1. Al2SeS (P-6m2), (0001) in-plane biaxial strain of +0.75%: GW (G0W0@PBE) theoretical band gap 2.17 eV